Calculated properties

[r2SCAN+rVV10] clean TiN(100) surface, reaction WF6 → WF5* + F* at a full inhibitor layer of acetylacetone (enol) (bound by Hacac → C5H7O2* + ½ H2; 3.4 per nm²), less one molecule per cell,, 1.78 nm² cell: transition-state W–F distance (reacting atoms) = 2.78 angstrom, transition-state W–Ti distance (reacting atoms) = 3.15 angstrom, transition-state F–Ti distance (reacting atoms) = 1.88 angstrom